Q: What does HSE06 give for Cr1 O4 W1 (C2/m)?
A: The net magnetic moment is 0.00 μB/atom.